r2SCAN+rVV10 predicts that WRuCoPd (Pmmm) has a net magnetic moment of 0.33 μB/atom.
MS-PBEl predicts that MoRu (Pmma) (remark: doubtful) has a mean Fermi velocity of 3.597 10⁵ m/s.
PBEsol+DMFT gives Se3TeTiW (P3m1) a largest lasting moment of a d shell in the paramagnet of 0.185 μB, a largest instantaneous moment of a d shell of 1.623 μB and a mass enhancement of the quasiparticles of 1.104.
PET-OMat-S (machine-learned potential) gives Al2Fe3Ti (P4/mmm) a bulk modulus of 160 GPa.
mBEEF predicts that AlF6Sr (Fm-3m) has a density of states within about 0.2 eV of the Fermi level of 1.708 states/eV per atom.
r2SCAN predicts that CdNaO4P (I-4) ((100)-plane biaxial strain: +3%) has a lowest optical phonon at the zone centre (negative if imaginary) of 103.1 cm⁻¹, a mean electronic relative permittivity of 2.442 and a long-wavelength refractive index (mean over directions) of 1.563.
r2SCAN gives Cd5SSe3Te (R3m) a volume of 23.4 Å³/atom.
r2SCAN+D3(BJ) predicts that Be6OS5 (P31m) ((0001)-plane biaxial strain: +1.6%) has a lowest optical phonon at the zone centre (negative if imaginary) of 182.6 cm⁻¹, a mean electronic relative permittivity of 4.858, a long-wavelength refractive index (mean over directions) of 2.204 and a birefringence (extraordinary less ordinary index) of 0.014.
rVV10 predicts that Cu2TeI5Br (P1) has a bulk modulus of 19 GPa.
OFR2 predicts that AgAlZr2 (P4/mmm) has a formation energy of -0.29 eV/atom.
r2SCAN predicts that Zr2In (I4/mmm) (remark: without LO-TO splitting) has a highest zone-center phonon frequency of 173 cm-1.
HISS gives AlAs2Ga2InN2 (Pm) a volume of 17.0 Å³/atom.